Compound, Space group, Method, Result
Zn6As3Br2Cl, Pbam, r²SCAN+rVV10, density 4.80 g/cm^3; energy relative to competing phases 11 meV/atom; cohesive energy of the solid 2.51 eV per atom
AlSrGeH, P3m1, r2SCAN meta-GGA, density 4.03 g/cm^3; energy relative to competing phases -60 meV/atom; cohesive energy of the solid 3.51 eV per atom
Pt3ReMo2, Pmma, DFT (PBEsol), density 18.04 g/cm^3; energy relative to competing phases 74 meV/atom; density of states at the Fermi level 0.75 per eV per atom
Al6ZnAs4Se4, Pm, r²SCAN+rVV10, density 3.97 g/cm^3; energy relative to competing phases 23 meV/atom; cohesive energy of the solid 3.90 eV per atom